PBE predicts that an atomically thin sheet of MoSTe3W (remark: doubtful) has a density of electronic states g(E) within roughly 0.4 eV on either side of the Fermi level of 0.261 states/eV per atom.

r²SCAN predicts that trigonal HfTi2W8Zr (P3m1, no. 156) has a density of electronic states g(E) within roughly 0.4 eV on either side of the Fermi level of 0.507 states/eV per atom.

r²SCAN predicts that rhombohedral Ga13Ge2 (R-3m, no. 166) (remark: doubtful) has a density of electronic states g(E) within roughly 0.4 eV on either side of the Fermi level of 0.251 states/eV per atom.

PBEsol gives InAs (I-4m2) a density of electronic states g(E) within roughly 0.4 eV on either side of the Fermi level of 0.387 states/eV per atom.

PBE predicts that a neutral Ta vacancy in TaWSe4 (P-6m2) (24-atom cell) has a density of electronic states g(E) within roughly 0.4 eV on either side of the Fermi level of 0.278 states/eV per atom.

LAK gives a neutral Pd vacancy (V_Pd) (11-fold site) in trigonal GePd6Si2 (P31m, no. 157) (27 atoms/cell) a density of electronic states g(E) within roughly 0.4 eV on either side of the Fermi level of 0.221 states/eV per atom.

r²SCAN predicts that PdHf2 (Fm-3m) has a density of electronic states g(E) within roughly 0.4 eV on either side of the Fermi level of 1.221 states/eV per atom.

PBE gives a W-on-Mo substitution (W_Mo) in orthorhombic MoReS2Te2 (Imm2, no. 44) (sublattice concentration 1/4) a density of electronic states g(E) within roughly 0.4 eV on either side of the Fermi level of 0.415 states/eV per atom.

WC predicts that cubic CsHg2 (Fd-3m, no. 227) (remark: doubtful) has a density of electronic states g(E) within roughly 0.4 eV on either side of the Fermi level of 0.676 states/eV per atom.

PBE gives orthorhombic Si2TaTi (Immm, no. 71) a density of electronic states g(E) within roughly 0.4 eV on either side of the Fermi level of 0.502 states/eV per atom.

r²SCAN+SOC gives the neutral H interstitial (H_i) in rhombohedral B6TiW2 (R-3m, no. 166) (36 atoms/cell) a density of electronic states g(E) within roughly 0.4 eV on either side of the Fermi level of 0.352 states/eV per atom.

TPSS predicts that tetragonal Mo3N4Ta3 (P4mm, no. 99) has a density of electronic states g(E) within roughly 0.4 eV on either side of the Fermi level of 0.336 states/eV per atom.